Calculated properties

rev-vdW-DF2//r2SCAN+rVV10 gives the reaction Cu(NMe3)2* + Cl* → Cu vacancy + CuCl(NMe3)2(g) at a top Cu atom (originally bonded to 3 Cl) on (110)-oriented CuCl surface (1.60 nm² cell) (remark: not checked against measurements; the whole slab distorted, so it may not be the real surface) an etch product desorption energy of 1.91 eV.
HSE06-D3(BJ)//r2SCAN+rVV10 predicts that the reaction Zr(CH3COO)3* + F* → ZrF(CH3COO)3(g) at the added Zr atom (originally bonded to 6 F) on β-ZrF$_4$(100) with one ZrF$_4$ adunit (1.54 nm² cell) (remark: not checked against measurements; crowded by its periodic images) has an etch product desorption energy of 3.34 eV.
HSE06-D3(BJ)//r2SCAN+rVV10 predicts that the reaction GaBr* + 2 F* → Ga vacancy + GaF2Br(g) at a top Ga atom (originally bonded to 5 F) on GaF$_3$(01$\bar{1}$2) (5-fold-coordinated site) (2.01 nm² cell) (remark: not checked against measurements; a state may be metastable) has an etch product desorption energy of 3.92 eV.
HSE06-D3(BJ)//r2SCAN+rVV10 predicts that the reaction Al(CF3COO)2* + F* → Al vacancy + AlF(CF3COO)2(g) at a top Al atom (originally bonded to 3 F and 3 O) on fluorinated α-Al2O3(0001), with 10.2 F per nm² (in a rebuilt form of the surface, 1.37 nm² cell) (remark: not checked against measurements; the surface has many rebuilt forms, and lower ones may exist) has an etch product desorption energy of 5.83 eV.